Calculated properties

[MS2] monoclinic Nb3Co2Rh (space group Cm), under an applied pressure of 12 GPa: density of electronic states g(E) within roughly 0.4 eV on either side of the Fermi level = 0.981 states/eV per atom
[LDA+U] monoclinic TiNbS4 (space group C2/m): density of electronic states g(E) within roughly 0.4 eV on either side of the Fermi level = 0.350 states/eV per atom
[LAK] monoclinic MoPdS4 (space group P2_1/c): density of electronic states g(E) within roughly 0.4 eV on either side of the Fermi level = 0.546 states/eV per atom
[rev-vdW-DF2] monoclinic MoZrV2Se8 (space group P2/m), under an applied pressure of 1 GPa: density of electronic states g(E) within roughly 0.4 eV on either side of the Fermi level = 0.660 states/eV per atom, spin polarization P close to the Fermi level = 8.60 %, largest local magnetic moment (spin contribution) = 0.677 Bohr magnetons
[r²SCAN+SOC] LaPdPtGe2 (space group F222), I-4m2 order: density of electronic states g(E) within roughly 0.4 eV on either side of the Fermi level = 0.580 states/eV per atom
[HSE06] trigonal Ti3VSi2N2 (space group P-3m1): density of electronic states g(E) within roughly 0.4 eV on either side of the Fermi level = 0.349 states/eV per atom
[HSEsol] trigonal ordered Cr3Sn0.5Si0.5 (space group P-3): density of electronic states g(E) within roughly 0.4 eV on either side of the Fermi level = 0.550 states/eV per atom
[OFR2] In7AlSb8 (space group Pmm2) (remark: doubtful): density of electronic states g(E) within roughly 0.4 eV on either side of the Fermi level = 0.433 states/eV per atom